- CuFeRh2O5 (P-6m2, no. 187): r²SCAN+U (remark: the magnetic order is undecided) largest local moment 3.67 μ_B, Js 0.00 T
- Ni4Pd11In (I4/mmm, no. 139): r2SCAN largest local moment 1.09 μ_B, Js 0.32 T, abs(P(EF)) 59 %, E(lowest non-FM order) − E(FM) 10 meV per magnetic atom
- FeAlGe (P4/nmm, no. 129): r2SCAN largest local moment 1.62 μ_B, Js 0.00 T, abs(P(EF)) 0.00 %, E(lowest non-FM order) − E(FM) -48 meV per magnetic atom
- MnPdPt (Pnma, no. 62): r2SCAN largest local moment 4.09 μ_B, Js 0.00 T, abs(P(EF)) 0.00 %, E(lowest non-FM order) − E(FM) -140 meV per magnetic atom
- RbLaReTcO6 (C2/m): HSE06 largest local moment 1.48 μ_B, Js 0.00 T, E(lowest non-FM order) − E(FM) -389 meV per magnetic atom
- TiNb2S4 (Pmma, no. 51): r²SCAN+rVV10 largest local moment 1.09 μ_B, Js 0.00 T, E(lowest non-FM order) − E(FM) -49 meV per magnetic atom
- CoRu (Pmma, no. 51): r2SCAN largest local moment 1.68 μ_B, Js 0.00 T, abs(P(EF)) 0.00 %, E(lowest non-FM order) − E(FM) -28 meV per magnetic atom
- Y2Sc2ZrP3 (I4mm, no. 107): r²SCAN+rVV10 (remark: the magnetic order is undecided) largest local moment 0.22 μ_B, Js 0.00 T, abs(P(EF)) 15 %, E(lowest non-FM order) − E(FM) 0.0 meV per magnetic atom
- Ti2MnFeRuCu (Pmm2, no. 25): r2SCAN (remark: the magnetic order is undecided) largest local moment 3.60 μ_B, Js 0.13 T, abs(P(EF)) 10 %, E(lowest non-FM order) − E(FM) -34 meV per magnetic atom
- HfNbSe4 (P6_3/mmc, no. 194): r²SCAN+rVV10 (remark: the magnetic order is undecided) largest local moment 0.58 μ_B, Js 0.07 T, abs(P(EF)) 70 %, E(lowest non-FM order) − E(FM) 0.0 meV per magnetic atom
- Nb6Mn6Ge4BSb (P-62m): r2SCAN largest local moment 3.05 μ_B, Js 0.00 T, abs(P(EF)) 0.00 %, E(lowest non-FM order) − E(FM) -22 meV per magnetic atom
- LuCr2Ga4 (I4/mmm, no. 139): r2SCAN largest local moment 3.08 μ_B, Js 0.00 T, abs(P(EF)) 0.00 %, E(lowest non-FM order) − E(FM) -182 meV per magnetic atom